LDA run on Na2HI in P4/mmm, No. 123 (remark: without LO-TO splitting) finished: ω_max(Γ) = 334 cm^-1
r²SCAN+rVV10 run on W3Pb in Pm-3n, +0.5% biaxial strain in the (111) plane finished: mean atomic volume = 17.1 Å^3/atom
SevenNet-l3i5 (machine-learned potential) run on Sr2CdH6 in I4/mmm (remark: doubtful: it relaxed to a cell whose proportions differ from the given one's by over 8%) finished: lowest optical-branch frequency at the BZ center (negative for an imaginary mode) = 62.20 cm^-1
LDA (VWN) run on tantalum tungsten platinum sulfide (TaWPtS6) in Cm, No. 8 finished: calculated VBM–CBM gap = 0.00 eV